Computed values

crystal  space group  theory  theoretical band gap E_g [eV]  observed
delta-WN  -  revTPSS  0.00  -
hexagonal ScAgSn intermetallic  P6₃mc  HSE12  0.00  -
alpha-TeO₂  P4₁2₁2  HSE06  4.16  optical gap = 3.5 eV
cubic TiRu₄Pt intermetallic  F4̄3m  r²SCAN  0.00  -